Crystal  Case  Functional  Remark  d_min(N–Ti) [Å]  Largest bonded N–Ti distance [Å]  Surface–adsorbate N–Ru bond length [Å]
clean (100) surface of TiN  surface N atom (bonded to 5 Ti, and to Ru of the adsorbate; 0.2 Å below the adsorbate-free surface's top heavy atom) beside the adsorbed product of the step RuCp2 → Ru(C5H5)* + C5H5*, coverage 0.86 per nm²  r²SCAN+rVV10  the product may have lower forms  1.95  2.16  1.89